reaction Cu(P(CH3)3)(acac)(g) + 11/2 O3(g) → Cu(s) + CH3C(O)CHO(g) + P(CH3)3(g) + 2 CO2(g) + 11/2 O2(g) + 3/2 H2O(g), acac: acetylacetonate | ωB97M-V with measured sublimation enthalpies (remark: this method missed its lab check) | 298 K reaction enthalpy: -21.08 eV
reaction Ir(hfac)(CO)2(g) + 5 NH3(g) → Ir(s) + 2 CO2(g) + 5 HCN(g) + 5/2 H2(g) + 6 HF(g), hfac: hexafluoroacetylacetonate | ωB97M(2) with measured sublimation enthalpies (remark: the same calculation in ωB97M-V missed its lab check) | 298 K reaction enthalpy: 4.52 eV
reaction 13 Al(C2H5)3(g) + 5 Ni(CH2CHCH2)2(g) → Ni5Al3(s) + 10 Al(CH2CHCH2)(C2H5)2(g) + 19/2 C2H4(g) + 19/2 C2H6(g) | CCSD(T) with measured sublimation enthalpies and rev-vdW-DF2's formation energy of the solid | 298 K reaction enthalpy: -6.36 eV
the reaction W(CH3)6(g) + 3 CH3OH(g) → W(s) + 3 HCHO(g) + 6 CH4(g) | CCSD(T) with measured sublimation enthalpies | 298 K reaction enthalpy: -4.50 eV
reaction Rh(C2H4)2Cp(g) + 5/2 N2H4(g) → Rh(s) + 2 C2H4(g) + 5 HCN(g) + 5 H2(g) | ωB97M(2) with measured sublimation enthalpies (remark: the same calculation in ωB97M-V missed its lab check) | 298 K reaction enthalpy: 3.60 eV
reaction Ru(dmbd)(CO)3(g) + 12 H2O(g) → Ru(s) + 6 CO2(g) + 3 CO(g) + 17 H2(g), dmbd: 2,3-dimethylbutadiene | ωB97M(2) with measured sublimation enthalpies (remark: the same calculation in ωB97M-V missed its lab check) | 298 K reaction enthalpy: 7.37 eV
gas–solid reaction NiCl$_{2}$(g) + HCOOH(g) -> Ni(s) + CO$_{2}$(g) + 2 HCl(g) | CCSD(T) with measured sublimation enthalpies | 298 K reaction enthalpy: -1.32 eV